Simulation summary

beta-InSe, Co-for-Se substitution, Co doping level: 25% | PBEsol0 (remark: doubtful) | net spin moment of the cell 0.000 μB | largest spin moment on one atom 0.000 μB
trigonal Zr6SiSb2 [P31m], neutral antisite Sb on the Zr sublattice (11-fold site), vs. pure elements, 27 atoms/cell | HSE06 (remark: doubtful: it includes the strain energy of another functional's geometry) | formation energy 1.97 eV
Lu4AlGa3C4 [Cm] | GGA-PBEsol | bulk modulus 116 GPa
orthorhombic Cu2In3Ga3P4S4 [I222] | PET-OMAD-S (machine-learned potential) | shear modulus (Hill average) 31.99 GPa | Young's modulus (Hill average) 83.75 GPa | highest zone-centre vibration of the computed cell 364.4 cm⁻¹ | energy of mixing from CuIn3P2S2 and CuGa3P2S2 in the P-4m2 structure 5.959 meV/atom | Poisson's ratio (Hill average) 0.309 | longitudinal speed of sound in a polycrystal 5.013 km/s
trigonal SrAgCu2Sb2(10-10) surface [P-3m1], d_slab = 11.4 Å | HSE06 | calculated band gap 0.00 eV
tetragonal CsRbSn4Br10 [I422] | N12-SX (remark: doubtful: it includes the strain energy of another functional's geometry) | energy of mixing from RbSn2Br5 and CsSn2Br5 in the I4/mcm structure 1.069 meV/atom
monoclinic Zr8SnSi3Ge4 [Cm] | PET-OMat-S (machine-learned potential) | volume 19.1 Å³/atom
rhombohedral La8As3Se5 [R-3m], Te-for-Se substitution (site 1 of 3), 1/10 substitution | r²SCAN | density of states within about 0.4 eV of the Fermi level 0.475 states/eV per atom
trigonal Ba2SH2(11-20) surface [P-3m1], d_slab = 8.9 Å | HSE06 | surface energy 0.50 J/m2
orthorhombic AgAsS(001) surface [Pnma], d_slab = 14.8 Å | r²SCAN | surface energy 0.81 J/m2
hexagonal Ba5Al5P [P-6m2], neutral antisite P on the Al sublattice (6-fold site), vs. pure elements, 44 atoms/cell | r2SCAN+SOC | formation energy -0.40 eV
monoclinic La6PAs5(010) surface [C2/m], d_slab = 6.5 Å | r²SCAN | work function 3.42 eV
triclinic KBr3 [P-1] | HSE12 | calculated smallest direct gap 2.562 eV
Nb3W5 [Im-3m], neutral W vacancy (next to 8 W), 32-atom cell | r2SCAN+rVV10 | density of states within about 0.4 eV of the Fermi level 0.657 states/eV per atom
trigonal Mg6Ir2Ag(11-20) surface [P-3m1], d_slab = 9.1 Å | r²SCAN | density of states within about 0.2 eV of the Fermi level 0.445 states/eV per atom
pyrite-type PtN2, Ge-for-N substitution, 1/16 substitution | MS-PBEl (remark: doubtful: the moment doesn't fit the electron count, so bands are partly filled on this k-mesh) | calculated widest gap near the Fermi level 0.460 eV | calculated gap between filled and empty levels 0.000 eV